{"compound": "(CH₃)₂NNH₂* → CH₃N(CH₂)NH₂* + H* on Mo(110) precovered with 5.3 I/nm²", "system": "simulation cell of 1.12 nm² in the surface plane", "method": "RPBE//rev-vdW-DF2", "remark": "the barrier may be too high, as the path starts above the reactants' lowest state; any barrier to entering the layer is left out", "saddle-point energy with respect to the gaseous reactant [eV]": 1.63}
{"compound": "reaction MoH2Cp2* → MoH2(cyclo[CCHCHCHCH])(Cp)* + H* on Si-terminated tetragonal MoSi2(112) precovered with 7.3 H per nm²", "system": "simulation cell of 1.65 nm² in the surface plane", "method": "rev-vdW-DF2", "remark": "this method missed its lab check on clean surfaces' barriers", "saddle-point energy with respect to the gaseous reactant [eV]": -0.30}
{"compound": "the reaction AlH3(N(CH3)3)* → AlH2(N(CH3)3)* + H* on Ru(0001) precovered with 9.8 O per nm²", "system": "1.02 nm² cell", "method": "RPBE//rev-vdW-DF2", "remark": "the layer rearranges into a higher form than its reference, and a lower one may exist; any barrier to entering the layer is left out", "saddle-point energy with respect to the gaseous reactant [eV]": -1.76}
{"compound": "surface reaction AlCl₃(ads) → AlCl₂(ads) + Cl(ads) on Al/Ir-terminated IrAl(110) with 15.6 Ir adatoms per nm²", "system": "simulation cell of 1.02 nm² in the surface plane", "method": "rev-vdW-DF2", "remark": "this method missed its lab check on clean surfaces' barriers", "saddle-point energy with respect to the gaseous reactant [eV]": -2.02}